Interstitial H in Ba4Bi2O (I4mm) was studied in DD-RSH-CAM, where its transition level above valence band (+1/-1) equals 0.66 eV and its transition level below conduction band (+1/-1) equals 0.45 eV.

N on O's site next to a vacancy of Al in rhombohedral LaAlO3 (R-3c) was studied in PBE0 (remark: N_O–v_Al(+5) may not be converged; the host may rearrange around N_O–v_Al(+4)), where its transition level above valence band (+5/+4) equals 0.96 eV.

An O vacancy defect (v(O)) in Cd3O2S (Cc) (site 4a at 0.41 0.26 0.64) was studied in r2SCAN with HSE06 band edges (remark: further charges may be stable), where its transition level above valence band (+2/+1) equals 1.09 eV, its transition level below conduction band (+2/+1) equals 0.05 eV, its transition level above valence band (+1/0) equals 1.13 eV and its transition level below conduction band (+1/0) equals 0.01 eV.

A substitutional Nb impurity at the Th site (Nb(Th)) in Ca2ThSi8O20 (I422) was studied in r2SCAN with HSE06 band edges, where its transition level above valence band (+1/0) equals 3.13 eV, its transition level below conduction band (+1/0) equals 3.66 eV, its transition level above valence band (0/-1) equals 5.57 eV and its transition level below conduction band (0/-1) equals 1.22 eV.

Within HSE06, a substitutional Cl impurity at the S site (Cl(S)) in marcasite iron disulphide (Pnnm) is found to have a transition level above valence band (+1/0) of 0.89 eV, a transition level below conduction band (+1/0) of 1.34 eV, a transition level above valence band (0/-1) of 1.97 eV and a transition level below conduction band (0/-1) of 0.26 eV.

Within DD-RSH-CAM, an As vacancy defect (v(As)) in Al4SbAs3 (P-43m) is found to have a transition level above valence band (+3/+1) of 0.12 eV, a transition level below conduction band (+3/+1) of 1.35 eV, a transition level above valence band (+1/-1) of 0.75 eV and a transition level below conduction band (+1/-1) of 0.73 eV.

Within HSE06, a substitutional Sb impurity at the Se site (Sb(Se)) in CsSnSe3 (P-1) (site 2i at 0.19 0.62 0.61) is found to have a transition level above valence band (0/-1) of 1.51 eV and a transition level below conduction band (0/-1) of 0.38 eV.

Within r2SCAN with HSE06 band edges, a substitutional Nb impurity at the Zr site (Nb(Zr)) in orthorhombic zirconium tungstate phosphate (remark: further charges may be stable) is found to have a transition level above valence band (+1/0) of 3.87 eV and a transition level below conduction band (+1/0) of 1.41 eV.

The Ag interstitial (Ag(i)) in non-crystalline hafnium-silicon-oxygen (16.7 at.% Hf, 16.7 at.% Si and 66.7 at.% O) (mean over sites) was studied in HSE06 (remark: this method failed its lab check; a learned potential made the glass; the carrier often lies away from the defect), where its transition level above valence band (+2/+1) equals 0.59 eV and its transition level below conduction band (+2/+1) equals 5.35 eV.

Gd on Cd's site in CdGaAsS (R3m) was studied in r2SCAN with HSE06 band edges (remark: further charges may be stable; 4f levels left out), where its transition level above valence band (+1/0) equals 1.38 eV and its transition level below conduction band (+1/0) equals 0.01 eV.

Within HSE06, interstitial H in CaGa2P2 (P63/mmc) is found to have a transition level above valence band (0/-1) of 0.01 eV and a transition level below conduction band (0/-1) of 0.75 eV.

Interstitial W (W(i)) in Tb3WO6(BO3) (P63) was studied in r2SCAN with HSE06 band edges (remark: further charges may be stable; 4f levels left out), where its transition level above valence band (+6/+5) equals 1.80 eV, its transition level below conduction band (+6/+5) equals 3.06 eV, its transition level above valence band (+5/+4) equals 1.92 eV, its transition level below conduction band (+5/+4) equals 2.94 eV, its transition level above valence band (+4/+3) equals 3.00 eV and its transition level below conduction band (+4/+3) equals 1.86 eV.

A substitutional F impurity at the Se site (F(Se)) in ScSbSe3 (R3m) (site 3a at 0 0 0.38) was studied in HSE06, where its transition level above valence band (+1/-1) equals 0.78 eV and its transition level below conduction band (+1/-1) equals 0.45 eV.

Within HSE06, a substitutional N impurity at the Sn site (N(Sn)) in half-Heusler hafnium nickel stannide (F-43m) is found to have a transition level above valence band (+1/0) of 0.04 eV, a transition level below conduction band (+1/0) of 0.42 eV, a transition level above valence band (0/-1) of 0.17 eV and a transition level below conduction band (0/-1) of 0.29 eV.

Interstitial Al (Al(i)) in CuAu-ordered InAlAs2 was studied in r2SCAN+rVV10 with HSE06 band edges (remark: further charges may be stable), where its transition level above valence band (+2/+1) equals 0.77 eV and its transition level below conduction band (+2/+1) equals 0.76 eV.

Within DD-RSH-CAM, Cr on Zn's site in ZnInGaO4 (R3m) is found to have a transition level above valence band (+3/+2) of 0.53 eV, a transition level below conduction band (+3/+2) of 3.93 eV, a transition level above valence band (+2/+1) of 2.30 eV and a transition level below conduction band (+2/+1) of 2.16 eV.